First-principles data

## HfNF (No. 129)
HSE results
calculated least direct gap: 0.20 eV